First-principles data

Within r²SCAN+rVV10, the trigonal TiTa2 (10-10) surface [P-3m1, trigonal] is found to have a surface formation energy of 2.77 J m-2.

cubic Ru2HfSi [Fm-3m, cubic] was studied in r²SCAN+rVV10, where its compression modulus equals 253 GPa.